DFT results

Formula	Symmetry	Case	Theory	Result	measured
Zr4PtZn	C2/m	-	PET-OMat-S (machine-learned potential)	lowest zone-centre optic mode frequency (negative when imaginary) 46.19 1/cm	-
InSbSe3	R3m	on the lattice of BiSbSe3	PBE+D3(BJ)	lowest zone-centre optic mode frequency (negative when imaginary) 40.13 1/cm	-
t-hafnium oxide	-	under uniaxial strain of -1% in the [001] direction	DFT (PBE)	lowest zone-centre optic mode frequency (negative when imaginary) 52.70 1/cm; mean electronic dielectric constant ε∞ 5.045	unstrained HfO2 (phase not stated): electronic permittivity = 4 (from refractive index squared)
RuNi	P4/mmm	under uniaxial strain of +1.5% in the [100] direction	DFT-LDA	lowest zone-centre optic mode frequency (negative when imaginary) 184.3 1/cm	-
CaZrCo5Ni5	Cmm2	-	MACE-MPA-0 (machine-learned potential)	lowest zone-centre optic mode frequency (negative when imaginary) -38.71 1/cm	-
TiRu2Al	P4/mmm	under uniaxial strain of +2% in the [001] direction	SevenNet-0 (machine-learned potential)	lowest zone-centre optic mode frequency (negative when imaginary) 104.8 1/cm	-
half-Heusler ScPdSb	F-43m	+1.5% biaxial strain in the (110) plane	DFT (PBEsol)	lowest zone-centre optic mode frequency (negative when imaginary) 164.9 1/cm	-
CsLiCrO4	F-43m	-	r2SCAN+rVV10	lowest zone-centre optic mode frequency (negative when imaginary) -51.63 1/cm	-
brookite (titanium dioxide)	-	biaxially strained by +3% in the (100) plane	SevenNet-0 (machine-learned potential)	lowest zone-centre optic mode frequency (negative when imaginary) 80.93 1/cm	-
Zn3S2Se	P3m1	at a pressure of 1.5 GPa	DFT (PBEsol)	lowest zone-centre optic mode frequency (negative when imaginary) 52.47 1/cm	-
Nb5Co11	P4mm	-	MACE-MPA-0 (machine-learned potential)	lowest zone-centre optic mode frequency (negative when imaginary) 72.08 1/cm	-
BaFCl	P4/nmm	lattice parameters set to SrFCl values	r2SCAN meta-GGA	lowest zone-centre optic mode frequency (negative when imaginary) 87.64 1/cm	-
Li2TlAl	Fm-3m	-	DFT (PBE)	lowest zone-centre optic mode frequency (negative when imaginary) 124.4 1/cm	-
antimony telluride	R-3m	biaxially strained by +1% in the (0001) plane	PBE+D3(BJ)	lowest zone-centre optic mode frequency (negative when imaginary) 51.81 1/cm	-
magnesium antimonide	P-3m1	-3% equibiaxial strain in (10-10), other strain components zero	DFT (PBEsol)	lowest zone-centre optic mode frequency (negative when imaginary) 80.47 1/cm	-
delafossite copper indium oxide	-	under uniaxial strain of -2% in the [0001] direction	DFT (PBE)	lowest zone-centre optic mode frequency (negative when imaginary) 120.9 1/cm	-
SiGe	Imm2	-	DFT (PBE)	lowest zone-centre optic mode frequency (negative when imaginary) 88.75 1/cm	-
NaAlSi	P4/nmm	+0.75% biaxial strain in the (001) plane	DFT-LDA	lowest zone-centre optic mode frequency (negative when imaginary) 115.4 1/cm	-
w-boron nitride	P63mc	biaxially strained by -1% in the (10-10) plane	DFT (PBEsol)	lowest zone-centre optic mode frequency (negative when imaginary) 468.4 1/cm	-
Sc3Al2N5	Immm	-	PET-OMat-S (machine-learned potential)	lowest zone-centre optic mode frequency (negative when imaginary) -63.99 1/cm	-
MnCo2Ni	Pmm2	-	PET-OMat-S (machine-learned potential)	lowest zone-centre optic mode frequency (negative when imaginary) 143.9 1/cm	-
MgZn6O7	Imm2	-	PBE+D3(BJ)	lowest zone-centre optic mode frequency (negative when imaginary) 53.78 1/cm	-
hexagonal diamond Si	P63/mmc	-	DFT (PBEsol)	lowest zone-centre optic mode frequency (negative when imaginary) 94.59 1/cm	-
marcasite-type ruthenium diantimonide	-	biaxially strained by +1% in the (001) plane	r2SCAN meta-GGA	lowest zone-centre optic mode frequency (negative when imaginary) 92.09 1/cm	-